- N on O's site in amorphous In-Ga oxide (In:Ga = 1:2), at an O site originally bonded to Ga at 1.86 Å, Ga at 1.87 Å, Ga at 2.06 Å: hybrid DFT (HSE06) (remark: a learned potential made the glass; not checked against measurements, and a related check on crystals missed; the RPA puts such levels lower in energy; one site in one model) E_c − ε(+1/-1) 1.09 eV
- zinc-blende AlP (F-43m), As on Al's site: DD-RSH-CAM 300 K emission peak width (FWHM) for capture of a CBM electron by the +2 charge state 0.31 eV
- amorphous SiO2 with 4.1 OH per nm², reaction [CH3O3S]* + MoO2Cl2 → Cl* + [CH3O3S]MoO2Cl at a full inhibitor layer of methanesulfonic acid (bound by MeSO3H + OH* → CH3SO3* + H2O; 3.4 per nm²), 1.45 nm² cell, gas at 10 Pa: transition-state theory on optB88-vdW//r2SCAN+rVV10 (remark: not checked against measurements; an unconfirmed saddle; one patch of a glass that a learned potential made; the slab has a lower form; with estimated vibrations) k_B T² d ln k/dT for the reaction from the adsorbed state at 400 °C 1.61 eV, lg(k/s⁻¹) for the reaction starting from the adsorbed state, 400 °C 0.3, log10(k_−1/s⁻¹) for the reverse step at 400 °C 5.6, log10 of the fraction of impinging molecules that react at 400 °C -12.0
- α-alumina, P substituting for O, net magnetization 1 μB (q = 0), 0 μB (q = -1): HISS (remark: such barriers missed their lab check, and real ones can be far lower) classical electron capture barrier at charge 0 from the configuration coordinate diagram 1.97 eV, electron capture barrier from Marcus theory (initial charge state 0) 2.00 eV